Simulation summary

1. TiS2I2, Cl atom occupying a S lattice site (site 1 of 2) in a sheet, 1 in 12: vdW-DF-C09 (remark: doubtful: it includes the strain energy of another functional's geometry) energy of substitution 0.4 eV
2. Y3Pd4Ga4 (C2/m, No. 12), Sn atom occupying a Ga lattice site, 1 in 12: GGA-PBEsol energy of substitution 0.2 eV
3. Sc2ZrAl6 (P6/mmm, No. 191), Ta atom occupying a Zr lattice site, 1 in 6: r2SCAN+SOC energy of substitution 1.4 eV
4. Zr2CuP (Amm2, No. 38), Ag atom occupying a Cu lattice site, 1 in 7: GGA-PBEsol (remark: doubtful: it relaxed to a cell whose proportions differ from the given one's by over 8%) energy of substitution 1.0 eV